We ran rev-vdW-DF2 on 1T-Nb2CS2 in P-3m1 (at 0.5 GPa) and found that its density of states within about 0.2 eV of the Fermi energy is 0.287 states/eV per atom.
When Cr8Co in I4/mmm, no. 139 is calculated with DFT (PBEsol), the density of states within about 0.2 eV of the Fermi energy is 1.003 states/eV per atom, the spin polarization near E_F is 13.50 % and the maximum site-projected spin moment is 1.257 μ_B.
We ran MGGAC on WPd2NiGe2 in P-4m2 (at 3 GPa) and found that its density of states within about 0.2 eV of the Fermi energy is 0.951 states/eV per atom.
When ScTi3Bi2P2 in P3m1, no. 156 is calculated with WC, the density of states within about 0.2 eV of the Fermi energy is 0.731 states/eV per atom.
When Pt2Fe5Pd3 in P2/m, no. 10 (lattice fixed to that of Mn2Fe5Pd3) is calculated with r2SCAN meta-GGA, the density of states within about 0.2 eV of the Fermi energy is 0.611 states/eV per atom, the spin polarization near E_F is -52.99 % and the maximum site-projected spin moment is 3.208 μ_B.
We ran mBEEF on LiZrCu4 in F-43m, no. 216 and found that its density of states within about 0.2 eV of the Fermi energy is 0.546 states/eV per atom.
We ran DFT-LDA on Fe5Pb in Cmmm and found that its density of states within about 0.2 eV of the Fermi energy is 0.919 states/eV per atom, its spin polarization near E_F is -48.89 % and its maximum site-projected spin moment is 2.601 μ_B.
When PtTi4Al5 in P4/m, no. 83 (uniaxial strain ∥ [001]: +2.4%, transverse dimensions constant) is calculated with HSE06 hybrid DFT, the density of states within about 0.2 eV of the Fermi energy is 0.358 states/eV per atom.
We ran r2SCAN+SOC on La2Au3Al4Ge in P-4m2, no. 115 (uniaxial [100] strain of -1%) and found that its density of states within about 0.2 eV of the Fermi energy is 0.356 states/eV per atom, its E_strain is 0.746 meV atom⁻¹ and its uniaxial normal stress (compression negative) is -1.131 GPa.
We ran r2SCAN+rVV10 on Y3PdNiCuSi3 in P-6 (-2.4% biaxial strain in the (0001) plane) and found that its density of states within about 0.2 eV of the Fermi energy is 0.343 states/eV per atom, its E_strain is 10.31 meV atom⁻¹ and its mean in-plane stress σ_∥ (positive = tensile) is -4.129 GPa.
We ran rVV10 on In2PAs in P4/mmm, no. 123 and found that its density of states within about 0.2 eV of the Fermi energy is 0.542 states/eV per atom and its avg. Fermi velocity v_F is 6.689 10⁵ m/s.
We ran HSE12s on Li8Hg in I4/mmm, no. 139 (remark: doubtful: the k-mesh, or the interpolation on it, may be too coarse) and found that its density of states within about 0.2 eV of the Fermi energy is 0.344 states/eV per atom.
We ran DFT (PBEsol) on Ir3RhPt2 in P3m1, no. 156 and found that its density of states within about 0.2 eV of the Fermi energy is 1.557 states/eV per atom.
We ran HSE06 hybrid DFT on AgFeP in P4/nmm, no. 129 (pressure: 1.5 GPa) and found that its density of states within about 0.2 eV of the Fermi energy is 0.167 states/eV per atom.
We ran DFT (PBEsol) on Cd3PtAu2 in P4/mmm, no. 123 and found that its density of states within about 0.2 eV of the Fermi energy is 0.316 states/eV per atom, its elastic stiffness c11 is 129.9 GPa, its elastic stiffness c12 is 131.9 GPa, its elastic stiffness c13 is 129.2 GPa, its elastic stiffness c33 is 148.1 GPa and its elastic stiffness c44 is 46.99 GPa.
When RhPdNi2Ge2 in P4mm, no. 99 (uniaxial [100] strain of +0.75%) is calculated with vdW-DF-cx, the density of states within about 0.2 eV of the Fermi energy is 0.401 states/eV per atom.
When BaCa2Al in Cmcm (on the lattice of BaCa2Sn) is calculated with r2SCAN meta-GGA, the density of states within about 0.2 eV of the Fermi energy is 1.026 states/eV per atom, the Voigt–Reuss–Hill shear modulus is 10.00 GPa, the E_Hill is 25.68 GPa, the polycrystalline Poisson's ratio ν (Hill average) is 0.285, the longitudinal wave velocity of the polycrystalline aggregate is 3.620 km/s and the transverse sound velocity v_t of the polycrystalline aggregate is 1.985 km/s.
When Mo2TaV3C4 in P-3m1, no. 164 is calculated with optB86b-vdW, the density of states within about 0.2 eV of the Fermi energy is 0.607 states/eV per atom.
We ran OFR2 on TaMnPd6 in P4/mmm, no. 123 (pressure: 10 GPa) and found that its density of states within about 0.2 eV of the Fermi energy is 0.315 states/eV per atom, its spin polarization near E_F is 25.56 % and its maximum site-projected spin moment is 4.009 μ_B.
When RhCu2Al4 in Cmmm, no. 65 (+2% biaxial (001) strain at constant perpendicular cell length) is calculated with DFT (PBEsol), the density of states within about 0.2 eV of the Fermi energy is 0.249 states/eV per atom and the mean in-plane stress σ_∥ (positive = tensile) is 6.125 GPa.
When Mg4IrPtIn2 in P-6m2, no. 187 is calculated with DFT (PBEsol), the density of states within about 0.2 eV of the Fermi energy is 0.511 states/eV per atom, the Voigt–Reuss–Hill shear modulus is 30.88 GPa, the E_Hill is 83.27 GPa, the elastic stiffness c11 is 161.6 GPa, the elastic stiffness c12 is 107.5 GPa and the elastic stiffness c13 is 40.78 GPa.
We ran DFT (PBEsol) on Nb3Sb2 in R-3m, no. 166 (pressure: 4 GPa) and found that its density of states within about 0.2 eV of the Fermi energy is 0.714 states/eV per atom.
When MoIr2Co in Cmcm, no. 63 is calculated with r2SCAN meta-GGA, the density of states within about 0.2 eV of the Fermi energy is 0.850 states/eV per atom.
We ran LAK on KSbSe2 in P4/mbm, no. 127 and found that its density of states within about 0.2 eV of the Fermi energy is 0.721 states/eV per atom.
When CoFe in Cmme, no. 67 is calculated with revTPSS, the density of states within about 0.2 eV of the Fermi energy is 0.907 states/eV per atom, the avg. Fermi velocity v_F is 3.227 10⁵ m/s, the spin polarization near E_F is -60.11 % and the maximum site-projected spin moment is 2.460 μ_B. Measurements on Fe0.5Co0.5 (B2, Pm-3m) find an ordered moment of 3 μB (for Fe, ordered alloy, approximate value, polarised neutron diffraction).
When CoNb6 in I4/mmm, no. 139 (uniaxial [001] strain of +1.5%) is calculated with TASK, the density of states within about 0.2 eV of the Fermi energy is 1.005 states/eV per atom.
We ran HSE06 hybrid DFT on Pt8Cu in I4/mmm, no. 139 and found that its density of states within about 0.2 eV of the Fermi energy is 0.689 states/eV per atom.
We ran DFT (PBEsol) on Ti4CN3 in Cmmm and found that its density of states within about 0.2 eV of the Fermi energy is 0.359 states/eV per atom.
When LaCoZn6 in P4/mmm, no. 123 is calculated with DFT-LDA (remark: not the ground state), the density of states within about 0.2 eV of the Fermi energy is 0.911 states/eV per atom, the spin polarization near E_F is -12.24 % and the maximum site-projected spin moment is 0.423 μ_B.
We ran r2SCAN meta-GGA on TiAu4 in C2/m and found that its density of states within about 0.2 eV of the Fermi energy is 0.461 states/eV per atom and its structural energy difference relative to the I4/m form is 48.98 meV atom⁻¹.
When AuAg6 in R-3m, no. 166 (pressure: 2.5 GPa) is calculated with OFR2, the density of states within about 0.2 eV of the Fermi energy is 0.271 states/eV per atom.
When Ba6CdAu in I4/mmm is calculated with r2SCAN+rVV10, the density of states within about 0.2 eV of the Fermi energy is 1.081 states/eV per atom.